DFT results

1. orthorhombic Mn$_2$FeSn (Imm2, #44): r2SCAN meta-GGA nearest neighbours (Mn–Fe) 2.72 Å, nearest neighbours (Mn–Mn) 2.72 Å, nearest neighbours (Mn–Sn) 2.75 Å
2. orthorhombic Ca$_6$PdAg$_2$ (Immm, #71): r2SCAN meta-GGA nearest neighbours (Ag–Ag) 2.70 Å, nearest neighbours (Ca–Ag) 2.96 Å, nearest neighbours (Ca–Pd) 3.14 Å
3. CuIrS2 (P21/m): r2SCAN meta-GGA nearest neighbours (Cu–S) 2.15 Å, nearest neighbours (Ir–S) 2.36 Å
4. monoclinic YGaO$_3$ (C2/c, #15): r2SCAN meta-GGA nearest neighbours (Ga–O) 1.81 Å, nearest neighbours (Y–O) 2.17 Å
5. Rb2HgPtBr6 (Fm-3m): r2SCAN+rVV10 nearest neighbours (Pt–Br) 2.53 Å, nearest neighbours (Hg–Br) 2.88 Å, nearest neighbours (Rb–Br) 3.83 Å
6. tetragonal Ca$_3$NbPd$_{12}$ (P4/mmm, #123): r2SCAN meta-GGA nearest neighbours (Nb–Pd) 2.73 Å, nearest neighbours (Pd–Pd) 2.73 Å, nearest neighbours (Ca–Pd) 2.84 Å
7. tetragonal V$_4$Cr$_3$Rh (P4/mmm, #123): r2SCAN meta-GGA nearest neighbours (V–Cr) 2.54 Å, nearest neighbours (V–Rh) 2.58 Å
8. KTlBe2F8 (C2/m): r2SCAN meta-GGA nearest neighbours (Be–F) 1.47 Å, nearest neighbours (Tl–F) 2.16 Å, nearest neighbours (K–F) 2.68 Å
9. In3Sb (P63/mmc): r2SCAN+rVV10 nearest neighbours (In–In) 3.25 Å, nearest neighbours (In–Sb) 3.27 Å
10. tetragonal NiPdIn$_2$ (P4/mmm, #123): r2SCAN meta-GGA nearest neighbours (Ni–In) 2.71 Å, nearest neighbours (Pd–In) 2.82 Å
11. tetragonal Nb$_2$Ru$_3$In (P4/mmm, #123): r2SCAN meta-GGA nearest neighbours (Nb–Ru) 2.68 Å, nearest neighbours (Ru–In) 2.83 Å
12. monoclinic In$_4$Sn$_5$ (C2/m, #12): r2SCAN meta-GGA nearest neighbours (Sn–Sn) 2.96 Å, nearest neighbours (In–Sn) 3.01 Å
13. NaPb2NpO6 (P21/c): r2SCAN meta-GGA nearest neighbours (Np–O) 1.91 Å, nearest neighbours (Pb–O) 2.34 Å, nearest neighbours (Na–O) 2.39 Å
14. orthorhombic ordered Ba$_{0.5}$Sr$_{0.5}$ (Imma, #74): r2SCAN meta-GGA nearest neighbours (Sr–Sr) 4.23 Å, nearest neighbours (Ba–Sr) 4.29 Å
15. monoclinic BaAu$_{11}$Zn (C2/m, #12): r2SCAN meta-GGA nearest neighbours (Au–Zn) 2.57 Å, nearest neighbours (Au–Au) 2.76 Å, nearest neighbours (Ba–Au) 3.39 Å
16. hexagonal Y$_3$RhPd$_2$In$_3$ (P$\bar{6}$2m, #189): r2SCAN meta-GGA nearest neighbours (Rh–In) 2.75 Å, nearest neighbours (Pd–In) 2.88 Å, nearest neighbours (Y–Pd) 3.02 Å